First-principles data

ωB97X-D3(BJ) run on the reactant complex of the gas-phase ligand exchange AlF3 + SiH2Cl2 → AlClF2 + SiH2ClF, singlet finished: r(Si–F) for the bond made in the reaction = 2.67 Å, Mayer bond order (MBO) of the Si–F bond created during the reaction = 0.08
B2GP-PLYP-D3(BJ)//ωB97X-D3(BJ) run on gas-phase dissociative ionization e⁻ + Ir(Me-amd)(cod) → Ir(Me-amd)⁺ + cod + 2 e⁻, Me-amd: N,N'-dimethylacetamidinato, cod: 1,5-cyclooctadiene (remark: not checked against measurements) finished: thermodynamic energy threshold E_thr at 0 K = 11.38 eV
ωB97X-D3(BJ) run on gas-phase conversion of MoO₂I₂ to MoO₂(NH₂NH)I via protonolysis by N₂H₄ with release of HI finished: ΔSTS (298 K, 1 bar, singlet, step 1 of 2, vs. separated reactants) = -184.1 J/(mol K), zero-point energy contribution to the transition-state enthalpy relative to the separated reactants (singlet pathway, step 1 of 2) = 2.9 kJ/mol
CCSD(T)//ωB97X-D3(BJ) run on the gas-phase abstraction SiH2Cl2 + CH3 → SiHCl2 + CH4 finished: enthalpy of reaction at 298 K = -50.0 kJ/mol
DFT (r2SCAN) run on heavily doped β-Ga₂O₃ (C2/m) in which Ta occupies 1.67% of the Ga positions (N_Ta = 6.3×10²⁰ cm⁻³), neutral dopant in a periodic supercell, site coordinated by 6 O, undoped r2SCAN lattice parameters, without SOC (remark: not checked against measurements) finished: mean energy of the lowest majority-spin Ta d level in the conduction band (above the valence band edge) = 3.32 eV, bottom of the lowest majority-spin Ta d level in the conduction band (above the valence band edge) = 3.29 eV, top of the lowest majority-spin Ta d level in the conduction band (above the valence band edge) = 3.36 eV, electron filling of the lowest-lying majority-spin tantalum d level within the conduction band = 100 %, share on Ta of the lowest majority-spin Ta d level in the conduction band = 73 %
ωB97X-D3(BJ) run on gaseous ClNO, name: nitrosyl chloride finished: harmonic normal-mode frequency no. 1 of 3 counted from the lowest = 360 cm^-1, harmonic normal-mode frequency no. 2 of 3 counted from the lowest = 644 cm^-1, harmonic normal-mode frequency no. 3 of 3 counted from the lowest = 1926 cm^-1
optB88-vdW//rev-vdW-DF2 run on *AlBr₂Cl → *AlBrCl + *Br on Al₃Ta(110) (Al-terminated) (remark: this method puts whole depositions too far uphill) finished: reaction energy for separately adsorbed reactants and products = 0.38 eV
DFT (r2SCAN) run on niobium monosulfide (space group No. 187), r2SCAN-optimized geometry finished: average Fermi velocity = 6.22 ×10⁵ m/s
PBEsol (partly with r2SCAN force constants) + T-matrix and Boltzmann transport run on zinc blende aluminum phosphide (space group No. 216), vacant Al lattice site, charge state -3, free-carrier scattering neglected, defect concentration 1 × 10²⁰ cm⁻³, T = 300 K, RTA (remark: the same calculation in r2SCAN missed its lab check on dopants that give free carriers; the defect's scattering is probably a little low; the change in the bonds probably reaches beyond the atoms calculated; a lower structure may have been missed; this charge state may not be the stable one) finished: upper cutoff frequency for 50% of the cumulative phonon thermal conductivity = 1.8 THz, phonon MFP at 50% thermal conductivity accumulation = 320 nm
RPBE//rev-vdW-DF2 run on CH2C(C)CH2 adsorbed on N-terminated ε-TaN(10-11) (remark: the same calculation in rev-vdW-DF2 missed its lab check) finished: formation energy (reference species: CH₄(g), H₂(g)) = 4.59 eV
r2SCAN+rVV10 with PBEsol's Born charges and ε∞ run on rutile TiO2 with 2 Sc for Ti and 1 O vacancy in 8 formula units, lowest arrangement found, (101) film clamped to the lattice of RuO2, space group P1, the ideal rutile cell's axes, single domain at 0 K and fixed strain (remark: this method missed its lab check; r2SCAN+rVV10 missed a lab check of how strain shifts anatase's soft mode; undoped rutile TiO2 comes out much too soft) finished: electric-field-induced polarisation at 1 MV/cm along the softer of the two film-normal directions = 3.73 μC/cm2, dielectric energy storage density under 1 MV/cm perpendicular to the film for the softer field sign = 1.87 J/cm³
transition-state theory on ωB97M-V//PBE0-D3(BJ) run on gas-phase reaction Co(acac)(cod) + H2 → CoH(cod) + Hacac, acac: acetylacetonato, cod: 1,5-cyclooctadiene (remark: not checked against measurements; the saddle lies below the separated products; a ground state's spin is unsure; oxidative addition wasn't searched) finished: log10 of the reaction frequency per molecule (s⁻¹) in 100 Pa of co-reactant at 200 °C = -8.8, log10 of the reaction frequency per molecule (s⁻¹) in 100 Pa of co-reactant at 300 °C = -6.6, log10 of the reaction frequency per molecule (s⁻¹) in 100 Pa of co-reactant at 400 °C = -5.1
r2SCAN+rVV10 run on otherwise H-saturated Si(110), reaction SiH3CH3(g) → SiH2CH3* + H* (dissociative adsorption) at two top atoms that surface each other across a trough (bare Si and bare Si), slab model with a 1.25 nm² lateral cell (remark: this method missed its lab check on barriers) finished: barrier height referenced to the adsorbed state = 0.05 eV, apparent barrier referenced to separated reactants = -0.20 eV, barrier for the reverse reaction = 2.21 eV, ΔE‡_overall, largest rise from any state to a subsequent one = 0.05 eV
DFT (PBEsol) run on Ti vacancy on Al-terminated L10 TiAl(111), without reconstruction, thermodynamically most stable termination (remark: not checked against measurements; its lowest form is 2 × Al vacancy plus Al on Ti's site plus Al adatom; uses lower magnetic states in which it wasn't relaxed; this ideal face wouldn't be stable in equilibrium) finished: E_f,eff (300 °C, stoichiometric bulk reference) = -0.02 eV
r2SCAN+rVV10//rev-vdW-DF2 run on Al(Me-amd)Cl2 adsorbed on Al-terminated θ-CuAl2(001), Me-amd: N,N'-dimethylacetamidinate (remark: the same calculation in rev-vdW-DF2 missed its lab check on binding energies) finished: Gibbs free energy change on adsorption (harmonic) at 200 °C and 10 Pa = -0.29 eV, Gibbs free energy change on adsorption (harmonic) at 300 °C and 10 Pa = 0.07 eV, Gibbs free energy change on adsorption (harmonic) at 400 °C and 10 Pa = 0.43 eV
r2SCAN+rVV10 run on a-SiCN:H with 21 at.% H (modeled as Si₄₆N₃₂C₂₆H₂₈), one Xe atom, most stable site in a single supercell, center 1.7 Å from the nearest unperturbed host atom, shortest guest–host distance d(Xe–H) = 2.56 Å, static (remark: the glass is a bond-switching model; bonds of the glass change; counted from a lower form of the glass) finished: maximum guest harmonic frequency in the frozen-host approximation = 80 cm^-1, 2nd highest harmonic vibrational wavenumber of the guest in the rigid glass = 70 cm^-1, harmonic vibrational frequency of the guest's 3rd highest mode with the glass atoms frozen = 30 cm^-1